Formula, Space group, Functional, Result
Ge1 Rh4 Sb3 Sr2, #115, r²SCAN, bulk modulus (K) 97.3 GPa
Pd1 Pt4 V5, #123, r²SCAN, fractional change in magnetic moment per fractional change in volume 4.51; bulk modulus (K) 207 GPa